[HSE06@PBE] C₂GaNb (P6₃mc), +3% equibiaxial strain in (11-20): computed E_g (direct) = 1.510 eV
[DFT-PBE] Hf2VS4Se2, sheet: mean density of states in a window of roughly ±0.2 eV centred on E_F = 0.493 states/eV per atom, near-E_F spin polarization = 88.76 %, maximum local spin moment = 1.142 Bohr magnetons
[DFT-PBEsol] AlC₂Nb (P6₃mc), lattice parameters set to GaNbC₂ values: wavenumber of the lowest-lying optical phonon at the Brillouin zone centre (negative if imaginary) = 99.75 cm-1
[DFT-r2SCAN] Hf5ZrN6 (P-6m2): mean density of states in a window of roughly ±0.4 eV centred on E_F = 0.234 states/eV per atom
[HSE06@PBE] O₃PbZr (Amm2): computed E_g = 3.66 eV
[DFT-PBE] Sn4Ge3 (C2/m): ΔH_f = 0.19 eV atom⁻¹
[DFT-PBEsol] S₂SeTeZn₄ (Pmm2) (remark: doubtful): harmonic mean of the directional hole effective masses = 0.269 m₀
[DFT-PBEsol] CuCo2AlO4 (C2/m), +1.5% biaxial strain in the (001) plane, other dimensions held: mean nearest-neighbour (NN) spacing = 1.897 Å, shortest Al–neighbor distance in the first coordination shell = 1.893 Å, largest Al–ligand distance in the first coordination shell = 1.893 Å
[DFT-PBE] Cu₂O (Pn-3m), (111) plane strained biaxially by +3%, remaining dimensions unchanged: computed E_g (direct) = 0.346 eV; vs observed: unstrained Cu2O (Pn-3m): band gap = 2.1 eV (direct)
[DFT-r2SCAN] Al₂Ga₃InP₆ (Pm), ε_[010] = +0.5%, uniaxial: electron effective mass m* = 0.31 m₀
[mBJ] Hf₂LaNaO₆ (I-42m): harmonic mean of the directional hole effective masses = 1.642 m₀
[DFT-PBE] L12 InPt₃ (remark: without LO-TO splitting): top zone-centre optical mode = 174 cm-1